Simulation summary

r²SCAN predicts that Mg on Si's site next to vanadium (V, which isn't a vacancy) on Si's site in 4H-SiC (P63mc) (4H polytype, charge +1, Cs symmetry, local vibrational mode: the highest of 4, mostly of atoms other than the defect's Mg, in a phonon gap) has a share of the mode's kinetic energy (on a C 2.09 Å from the defect's Mg) of 0.32, a share of the mode's kinetic energy (on a C 2.11 Å from the defect's Mg) of 0.28, a share of the mode's kinetic energy (on the defect's Mg) of 0.07 and a share of the mode's kinetic energy (on a nearby C) of 0.03. r²SCAN gives the Ti_In–Si_In pair in bixbyite In2O3 (charge +2, C1 symmetry, local vibrational mode: the 2nd highest of 5 found about its light atoms, mainly a stretch of O-Si) a share of the mode's kinetic energy (on an O 1.69 Å from the defect's Si) of 0.52, a share of the mode's kinetic energy (on the defect's Si) of 0.30, a share of the mode's kinetic energy (on an O 1.70 Å from the defect's Si) of 0.03, a share of the mode's kinetic energy (on a nearby O) of 0.03 and an angle of the motion from a ⟨111⟩ direction (for the defect's Si) of 26 degrees. r²SCAN predicts that O on Se's site next to a vacancy of W in 2H-WSe2 (P63/mmc) (2H polytype, at the measured lattice, charge -3, Cs symmetry, local vibrational mode: the 4th highest of 4, mostly of atoms other than the defect's O, in a phonon gap) has a share of the mode's kinetic energy (on a W 1.95 Å from the defect's O, the higher in share of 2 such) of 0.24, a share of the mode's kinetic energy (on a W 1.95 Å from the defect's O, the lower in share of 2 such) of 0.22, a share of the mode's kinetic energy (on a nearby Se, the higher in share of 2 such) of 0.10 and a share of the mode's kinetic energy (on a nearby Se, the lower in share of 2 such) of 0.08. r²SCAN predicts that the V_O–Al_La pair in hexagonal La2O3 (charge +1, at a 6-fold site of O, C1 but nearly Cs symmetry, local vibrational mode: the 3rd highest of 4, mostly of atoms other than the defect's Al) has a share of the mode's kinetic energy (on an O 1.81 Å from the defect's Al) of 0.44, a share of the mode's kinetic energy (on an O 1.80 Å from the defect's Al, the highest in share of 3 such) of 0.21, a share of the mode's kinetic energy (on an O 1.80 Å from the defect's Al, the 2nd highest in share of 3 such) of 0.17, a share of the mode's kinetic energy (on an O 1.80 Å from the defect's Al, the 3rd highest in share of 3 such) of 0.11 and a share of the mode's kinetic energy (on the defect's Al) of 0.05.